r²SCAN+rVV10 predicts that the MgBr2(0001) [P-3m1]/CaZn2P2(0001) [P-3m1] interface has a work of separation W_sep of 0.29 J/m^2, a shortest nearest-neighbour distance across the interface of 3.04 Å and an interfacial dipole shift of -0.90 eV.
r²SCAN+rVV10 predicts that the V2AlC(0001) [P6_3/mmc]/CuAl2(110) [I4/mcm] interface has a work of separation W_sep of 4.71 J/m^2, a shortest nearest-neighbour distance across the interface of 2.62 Å and a V_CPD of 0.52 eV.
r²SCAN+rVV10 predicts that Fm-3m Pd(110) on P-4m2 Ga2AsP(100) [zincblende (110)] (remark: this method failed a lab check: work of separation) has a work of separation W_sep of 3.04 J/m^2.
r²SCAN+rVV10 predicts that the MgAu(110) [Pm-3m]/InGa3N4(010) [Cm] [wurtzite (11-20)] interface (remark: this method failed a lab check: work of separation) has a work of separation W_sep of 2.19 J/m^2.
r²SCAN+rVV10 predicts that Bi(0001) on PbWO4(001) (scheelite structure) (remark: this method failed a lab check: a work of adhesion's change between two substrates) has a work of separation W_sep of 0.32 J/m^2 and a work of adhesion (lesser of the work of separation and twice the metal surface energy) of 0.32 J/m^2.
r²SCAN+rVV10 gives the W5Si3(110) [I4/mcm]/RuB2(001) [Pmmn] interface a work of separation W_sep of 4.81 J/m^2, a shortest nearest-neighbour distance across the interface of 2.22 Å and a V_CPD of 1.10 eV.
r²SCAN+rVV10 gives the CoAl(110) [Pm-3m]/PdCoO2(01-12) [R-3m] interface a work of separation W_sep of 2.86 J/m^2, a shortest nearest-neighbour distance across the interface of 1.92 Å and a V_CPD of -0.07 eV.
r²SCAN+rVV10 predicts that the Ti2O(01-11) [P-3m1]/CuBS2(110) [I-42d] interface (remark: this method failed a lab check: work of separation) has a work of separation W_sep of 2.03 J/m^2.
r²SCAN+rVV10 gives the Ir3Si4(100) [Pnma]/MgO(100) [Fm-3m] interface (remark: this method failed a lab check: work of separation) a work of separation W_sep of 1.12 J/m^2.
r²SCAN+rVV10 gives the TeO2(100) [P4_12_12]/Ba2ZnBi2(010) [Ibam] interface a work of separation W_sep of 0.98 J/m^2, a shortest nearest-neighbour distance across the interface of 2.48 Å and an interfacial dipole shift of 0.78 eV.
r²SCAN+rVV10 predicts that Pd(001) bonded to TaSi2(10−11) (remark: this method failed its lab check) has a work of separation W_sep of 4.43 J/m^2, a work of adhesion (lesser of the work of separation and twice the metal surface energy) of 4.20 J/m^2 and a Young contact angle θY of 0 °.
r²SCAN+rVV10 predicts that CuZn(110) bonded to S-terminated Ti2SC(0001) has a work of separation W_sep of 1.66 J/m^2, a work of adhesion (lesser of the work of separation and twice the metal surface energy) of 1.66 J/m^2, a Young contact angle θY of 89 ° and an interlayer distance at the interface of 2.14 Å.